Computed values

Compound; Space group; System; Method; Result
FeTi4; I4/m, No. 87; (100) surface, 14.1 Å thick film; r2SCAN+rVV10; near-Fermi-level density of states (DOS, window half-width ≈ 0.2 eV) 1.090 states/eV per atom
ZrNi2Sn; P63/mmc; (11-20) surface, 10.6 Å film; DFT-r2SCAN; near-Fermi-level density of states (DOS, window half-width ≈ 0.2 eV) 0.667 states/eV per atom
Hf2ZnSi; -; (010) film, about 9 Å thick (on the ordered crystal's own axes); DFT-PBEsol; near-Fermi-level density of states (DOS, window half-width ≈ 0.2 eV) 0.852 states/eV per atom
Al3Sc2La; P4/mmm, No. 123; (110) surface, 7.3 Å thick film; DFT (LDA); near-Fermi-level density of states (DOS, window half-width ≈ 0.2 eV) 1.079 states/eV per atom
PdCo4; P-3m1, No. 164; (10-11) surface, 8.8 Å thick film; DFT (LDA); "near-Fermi-level density of states (DOS, window half-width ≈ 0.2 eV) 1.100 states/eV per atom; spin polarization around the Fermi energy -70.03 %; maximum site-projected spin moment 1.913 μB"
Al5CuNi4; P4/mmm, No. 123; (101) surface, 8.5 Å thick film; DFT-HSE06; near-Fermi-level density of states (DOS, window half-width ≈ 0.2 eV) 0.357 states/eV per atom
ScLaSe2; R-3m, No. 166; -; DFT-PBEsol; "near-Fermi-level density of states (DOS, window half-width ≈ 0.2 eV) 0.576 states/eV per atom; mean Fermi velocity ⟨v_F⟩ 5.552 10⁵ m/s"
Ti5Sb3; -; (101) film, about 7 Å thick, with Zr for the outermost Ti; DFT-HSE06; near-Fermi-level density of states (DOS, window half-width ≈ 0.2 eV) 0.493 states/eV per atom